First-principles data

Task: estimate the r²SCAN+rVV10 shifted to the HSE06 gap result for Cs4CdSb2Cl12 (R-3m, no. 166).
Answer: n(E ⊥ c) at 589 nm 1.98 and index of refraction along c at a wavelength of 589 nm 1.97

Experimentally, CuI (F-43m) has a refractive index of 2.437 (at 488 nm). Experimentally, CuI (marshite, F-43m) has a refractive index of 2.345 (at 589 nm).
Task: estimate the r²SCAN+rVV10 shifted to the HSE06 gap result for beta-CuI (P-3m1, no. 164).
Answer: n(E ⊥ c) at 589 nm 2.40 and index of refraction along c at a wavelength of 589 nm 2.49

Q: What does r²SCAN+rVV10 shifted to the HSE06 gap give for CdSnAsP (I212121)?
A: The refractive index for 589 nm light polarised parallel to the a-axis is 4.10, the refractive index n_b at 589 nm is 4.05 and the index of refraction along c at a wavelength of 589 nm is 4.16.

Q: What does r²SCAN+rVV10 shifted to the HSE06 gap give for NbIBrCl2 (Immm)?
A: The refractive index for 589 nm light polarised parallel to the a-axis is 2.92, the refractive index n_b at 589 nm is 2.66 and the index of refraction along c at a wavelength of 589 nm is 2.50.

Q: What does r²SCAN+rVV10 shifted to the HSE06 gap give for Ra2H2Te (I4/mmm, no. 139)?
A: The n(E ⊥ c) at 589 nm is 2.38 and the index of refraction along c at a wavelength of 589 nm is 2.41.

Q: What does r²SCAN+rVV10 shifted to the HSE06 gap give for HgGe2I4 (R-3m, no. 166)?
A: The n(E ⊥ c) at 589 nm is 3.20 and the index of refraction along c at a wavelength of 589 nm is 3.10.

Task: estimate the r²SCAN+rVV10 shifted to the HSE06 gap result for TlBiBr4 (C2/c).
Answer: refractive index (589 nm, 7° from c) 2.26, n(589 nm) nearly ⊥ bc 2.30 and refractive index n_b at 589 nm 2.38

Q: What does r²SCAN+rVV10 shifted to the HSE06 gap give for Cu3(TeO3)2Cl2 (C2/m, no. 12)?
A: The index of refraction at 53° to the a-axis for a wavelength of 589 nm is 1.91, the refractive index (589 nm, 35° from c) is 2.19 and the refractive index n_b at 589 nm is 2.26.

Q: What does r²SCAN+rVV10 shifted to the HSE06 gap give for KSmSeS (R3m, no. 160)?
A: The n(E ⊥ c) at 589 nm is 2.42 and the index of refraction along c at a wavelength of 589 nm is 2.25.

Q: What does r²SCAN shifted to the HSE06 gap give for GaSnSbO6 (P-31c, no. 163)?
A: The n(E ⊥ c) at 589 nm is 2.02 and the index of refraction along c at a wavelength of 589 nm is 1.98.

Q: What does r²SCAN+rVV10 shifted to the HSE06 gap give for K3AuH2 (P21/m, no. 11)?
A: The index of refraction at 26° to the a-axis for a wavelength of 589 nm is 2.05, the refractive index (589 nm, 13° from c) is 2.12 and the refractive index n_b at 589 nm is 2.25.

Task: estimate the r²SCAN+rVV10 shifted to the HSE06 gap result for UHSI (R3m).
Answer: n(E ⊥ c) at 589 nm 2.79 and index of refraction along c at a wavelength of 589 nm 2.40

Q: What does r²SCAN+rVV10 shifted to the HSE06 gap give for C12H17PS3 (P21, no. 4)?
A: The refractive index n_b at 589 nm is 1.75, the index of refraction at 32° to the a-axis for a wavelength of 589 nm is 1.86 and the refractive index (589 nm, 22° from c) is 1.89.

Task: estimate the r²SCAN shifted to the HSE06 gap result for ZnCrTeO6 (P-31c, no. 163).
Answer: n(E ⊥ c) at 589 nm 2.62 and index of refraction along c at a wavelength of 589 nm 2.28

Task: estimate the r²SCAN+U+rVV10 shifted to the HSE06 gap result for Na3Li3MnI8 (R-3m, no. 166).
Answer: n(E ⊥ c) at 589 nm 2.00 and index of refraction along c at a wavelength of 589 nm 1.99

Q: What does r²SCAN+rVV10 shifted to the HSE06 gap give for NaLaCdCl6 (P-31c, no. 163)?
A: The n(E ⊥ c) at 589 nm is 1.79 and the index of refraction along c at a wavelength of 589 nm is 1.75.